Crystal & Space group & Case & Functional & Remark & ¹⁷O principal hyperfine coupling constant (smallest in magnitude) [MHz] & ¹⁷O A-tensor eigenvalue of intermediate magnitude [MHz] & Principal component of A(¹⁷O) with the largest absolute value [MHz] & Core contribution to the ¹⁷O Fermi contact term [MHz] \\
\hline
monoclinic HfO2 & P21/c & Mg on Hf's site next to Zr on Hf's site, charge -1, spin 1/2, about C1 symmetry, nucleus: O with 2 Hf at 2.16 to 2.23 Å and 1 Mg at 2.17 Å, with the most spin & HSE & this charge is never the stable one & 82.4 & 83.0 & -299 & 108 \\